Calculated properties

At the DFT-PBEsol level, the (110) facet of Si [C2/m] (H-passivated thin film, t = 6.5 Å) shows a nucleus-to-nucleus film thickness excluding hydrogen atoms of 5.809 Å and a d_min (non-H atoms only) of 2.324 Å.
At the DFT-PBE level, the (11-20) facet of ordered Si0.5Ge0.5 [R3m] (H-passivated thin film, t = 6.0 Å) shows a nucleus-to-nucleus film thickness excluding hydrogen atoms of 3.975 Å and a d_min (non-H atoms only) of 2.361 Å.
According to DFT (LDA), the (101) facet of bct C [I4/mmm] (H-passivated thin film, t = 8.6 Å) has a nucleus-to-nucleus film thickness excluding hydrogen atoms of 7.202 Å and a d_min (non-H atoms only) of 1.497 Å.
According to DFT-PBE, the (11-20) facet of ordered Sn0.5Ge0.5 [R-3m] (H-passivated thin film, t = 8.8 Å) has a nucleus-to-nucleus film thickness excluding hydrogen atoms of 6.877 Å and a d_min (non-H atoms only) of 2.511 Å.
At the DFT-PBEsol level, the (110) facet of α-Sn [Fd-3m] (H-passivated thin film, t = 11.5 Å) shows a nucleus-to-nucleus film thickness excluding hydrogen atoms of 9.117 Å and a d_min (non-H atoms only) of 2.800 Å.
At the DFT-PBE level, the (100) facet of Ge2Si [Pmn21] (H-passivated thin film, t = 8.0 Å) shows a nucleus-to-nucleus film thickness excluding hydrogen atoms of 6.005 Å and a d_min (non-H atoms only) of 2.410 Å.
According to DFT (LDA), the (111) facet of Ge (H-passivated thin film, t = 9.8 Å) has a nucleus-to-nucleus film thickness excluding hydrogen atoms of 7.210 Å and a d_min (non-H atoms only) of 2.425 Å.
At the DFT (LDA) level, the (110) facet of 3C-SiC [F-43m] (H-passivated thin film, t = 7.7 Å) shows a nucleus-to-nucleus film thickness excluding hydrogen atoms of 6.112 Å and a d_min (non-H atoms only) of 1.859 Å.
According to DFT-PBE, the (100) facet of SnSi2 [C2/m] (H-passivated thin film, t = 18.5 Å) has a nucleus-to-nucleus film thickness excluding hydrogen atoms of 16.29 Å and a d_min (non-H atoms only) of 2.353 Å.